Simulation summary

formula; space group; functional; result
cubic Al1 F6 Sc1; Fm-3m; GGA-PBEsol; "shear modulus (VRH average) 55.05 GPa; Young's modulus (Voigt–Reuss–Hill average) 141.6 GPa; C11 277.8 GPa; C12 26.75 GPa; C44 29.33 GPa"
rhombohedral ordered Ga0.8Al0.2P; R3m; PET-MAD-S 1.6+D3(BJ) (machine-learned potential); "shear modulus (VRH average) 49.66 GPa; Young's modulus (Voigt–Reuss–Hill average) 123.9 GPa; C11 157.9 GPa; C12 48.49 GPa; C13 38.35 GPa; C33 169.2 GPa"
LiSbS; P21/m; optB88-vdW; "shear modulus (VRH average) 18.42 GPa; Young's modulus (Voigt–Reuss–Hill average) 45.32 GPa; Poisson's ratio (Voigt–Reuss–Hill average) 0.230; longitudinal acoustic velocity (polycrystalline average) 3.790 km/s; vt (polycrystal) 2.244 km/s; elastic Debye temperature θD 255.4 K"
tetragonal Al4 Cu1 Ni1 Rh6; I4/mmm; MACE-MPA-0 (machine-learned potential); "shear modulus (VRH average) 91.36 GPa; Young's modulus (Voigt–Reuss–Hill average) 236.9 GPa; ω_max(Γ) of the simulation cell 332.1 1/cm; Poisson's ratio (Voigt–Reuss–Hill average) 0.296; longitudinal acoustic velocity (polycrystalline average) 5.991 km/s; vt (polycrystal) 3.223 km/s"
orthorhombic Al3 As2 B1 Sb2; Amm2; SevenNet-0 (machine-learned potential); "shear modulus (VRH average) 26.73 GPa; Young's modulus (Voigt–Reuss–Hill average) 71.36 GPa; ω_max(Γ) of the simulation cell 560.1 1/cm; mixing energy relative to Al3BSb4 and Al3BAs4 in the Amm2 structure 0.156 meV atom⁻¹; Poisson's ratio (Voigt–Reuss–Hill average) 0.335; Vickers hardness predicted by an empirical model 4.036 GPa"
half-Heusler NbIrSn; -; DFT-LDA; "shear modulus (VRH average) 77.44 GPa; Young's modulus (Voigt–Reuss–Hill average) 205.7 GPa; C11 294.4 GPa; C12 151.7 GPa; C44 81.79 GPa"
SrCoAl6; P4/mmm; PET-OMat-S (machine-learned potential); "shear modulus (VRH average) 44.89 GPa; Young's modulus (Voigt–Reuss–Hill average) 110.1 GPa; C11 120.9 GPa; C12 34.37 GPa; C13 44.61 GPa; C33 113.6 GPa"
Zn2SnSiP4; I-4; PET-MAD-S 1.6 (machine-learned potential); "shear modulus (VRH average) 44.80 GPa; Young's modulus (Voigt–Reuss–Hill average) 111.6 GPa; C11 112.1 GPa; C12 51.69 GPa; C13 53.92 GPa; C33 113.3 GPa"
LiAlS2; P-4m2; PET-MAD-S 1.6+D3(BJ) (machine-learned potential); "shear modulus (VRH average) 26.11 GPa; Young's modulus (Voigt–Reuss–Hill average) 67.36 GPa; C11 118.7 GPa; C12 13.54 GPa; C13 35.94 GPa; C33 75.84 GPa"
orthorhombic Ga1 La3 Zn2; Cmmm; PET-OMat-S (machine-learned potential); "shear modulus (VRH average) 21.30 GPa; Young's modulus (Voigt–Reuss–Hill average) 55.29 GPa; Poisson's ratio (Voigt–Reuss–Hill average) 0.298; longitudinal acoustic velocity (polycrystalline average) 3.401 km/s; vt (polycrystal) 1.825 km/s; elastic Debye temperature θD 203.0 K"
triclinic Al2 As2 B2 N1 P1; P1; PET-OMat-S (machine-learned potential); "shear modulus (VRH average) 77.31 GPa; Young's modulus (Voigt–Reuss–Hill average) 191.2 GPa; ω_max(Γ) of the simulation cell 794.5 1/cm; mixing energy relative to B2Al2NP3 and B2Al2NAs3 in the C2 structure -5.519 meV atom⁻¹; Poisson's ratio (Voigt–Reuss–Hill average) 0.237; longitudinal acoustic velocity (polycrystalline average) 7.604 km/s"
cubic H1 I3 Rb4; Pm-3m; PET-OMAD-S (machine-learned potential); "shear modulus (VRH average) 6.06 GPa; Young's modulus (Voigt–Reuss–Hill average) 15.62 GPa; ω_max(Γ) of the simulation cell 239.9 1/cm; Poisson's ratio (Voigt–Reuss–Hill average) 0.289; longitudinal acoustic velocity (polycrystalline average) 2.490 km/s; vt (polycrystal) 1.356 km/s"
hexagonal C2 Hf4 Sb1 Te1; P-6m2; GGA-PBEsol; "shear modulus (VRH average) 83.73 GPa; Young's modulus (Voigt–Reuss–Hill average) 213.1 GPa; C11 232.7 GPa; C12 119.1 GPa; C13 105.6 GPa; C33 283.8 GPa"
tetragonal Ga4 Pt3 Sr1; P4/mmm; PET-OMAD-S (machine-learned potential); "shear modulus (VRH average) 20.83 GPa; Young's modulus (Voigt–Reuss–Hill average) 58.54 GPa; C11 132.4 GPa; C12 78.44 GPa; C13 94.07 GPa; C33 131.5 GPa"
TiRuFeGe; F-43m; PET-OMat-S (machine-learned potential); "shear modulus (VRH average) 110.9 GPa; Young's modulus (Voigt–Reuss–Hill average) 284.0 GPa; C11 370.1 GPa; C12 138.8 GPa; C44 107.8 GPa; Poisson's ratio (Voigt–Reuss–Hill average) 0.281"
rhombohedral Ba1 Bi1 I1 Sr1; R3m; PET-OMat-S (machine-learned potential); "shear modulus (VRH average) 10.34 GPa; Young's modulus (Voigt–Reuss–Hill average) 26.11 GPa; C11 36.20 GPa; C12 12.92 GPa; C13 11.07 GPa; C33 25.17 GPa"
trigonal K1 Li1 Te2 Zn1; P3m1; SevenNet-l3i5 (machine-learned potential); "shear modulus (VRH average) 10.63 GPa; Young's modulus (Voigt–Reuss–Hill average) 27.62 GPa; C11 42.06 GPa; C12 19.56 GPa; C13 12.02 GPa; C33 37.11 GPa"
HRhS2; Pmn21; PET-OMAD-S+D3(BJ) (machine-learned potential); "shear modulus (VRH average) 32.19 GPa; Young's modulus (Voigt–Reuss–Hill average) 80.92 GPa; Poisson's ratio (Voigt–Reuss–Hill average) 0.257"
monoclinic ordered Cd0.75Zn0.25Se0.75Te0.25; Cm; MACE-MPA-0 (machine-learned potential); "shear modulus (VRH average) 15.30 GPa; Young's modulus (Voigt–Reuss–Hill average) 40.81 GPa; Poisson's ratio (Voigt–Reuss–Hill average) 0.334; longitudinal acoustic velocity (polycrystalline average) 3.401 km/s; vt (polycrystal) 1.699 km/s; elastic Debye temperature θD 182.6 K"
AgScS2; P3m1; PET-OMAD-S (machine-learned potential); "shear modulus (VRH average) 21.67 GPa; Young's modulus (Voigt–Reuss–Hill average) 59.36 GPa; C11 109.3 GPa; C12 49.70 GPa; C13 61.54 GPa; C33 122.1 GPa"
TiNi4Ga; Cmmm; SevenNet-0 (machine-learned potential); "shear modulus (VRH average) 69.49 GPa; Young's modulus (Voigt–Reuss–Hill average) 185.4 GPa; Poisson's ratio (Voigt–Reuss–Hill average) 0.334; longitudinal acoustic velocity (polycrystalline average) 6.058 km/s; vt (polycrystal) 3.024 km/s; elastic Debye temperature θD 431.4 K"
tetragonal Al7 Au1 La2; P-4m2; MACE-MPA-0 (machine-learned potential); "shear modulus (VRH average) 34.01 GPa; Young's modulus (Voigt–Reuss–Hill average) 89.70 GPa; C11 126.2 GPa; C12 44.46 GPa; C13 67.66 GPa; C33 137.7 GPa"
SrPt3Zn2; P6/mmm; SevenNet-0 (machine-learned potential); "shear modulus (VRH average) 39.49 GPa; Young's modulus (Voigt–Reuss–Hill average) 107.8 GPa; C11 188.3 GPa; C12 106.9 GPa; C13 99.74 GPa; C33 209.5 GPa"
CuGaSn2O6; R3; GGA-PBEsol; "shear modulus (VRH average) 58.49 GPa; Young's modulus (Voigt–Reuss–Hill average) 156.1 GPa; C11 294.5 GPa; C12 149.3 GPa; C13 92.38 GPa; C33 202.6 GPa"